Simulation summary

monoclinic Mg3Ga2As4 in #5 was studied in r²SCAN+rVV10, where its larger of the average electron and hole effective masses equals 0.49 m0.